| Crystal | Symmetry | System | Theory | Result | experiment |
|---|---|---|---|---|---|
| HfMo3WZr | R3m | - | PW91 | density of states within about 0.2 eV of the Fermi level 0.515 states/eV per atom | - |
| MoW7 | P-4m2 | +1.6% uniaxial strain along [001] | GFN1-xTB (tight binding) | energy relative to the unstrained cell 7.073 meV/atom; uniaxial stress, positive in tension 7.473 GPa | - |
| C4GePb2Si3 | R3m | - | LDA | density of states within about 0.2 eV of the Fermi level 0.188 states/eV per atom | - |
| Fe | I4/mmm | -2% biaxial strain in the (100) plane | PBEsol | net moment 0.0 μB/atom | Fe (bct, I4/mmm): saturation moment per atom = 2.2 μB (40 K, 0.8 nm film on MgO(001), Au capped, polarised neutron reflection) |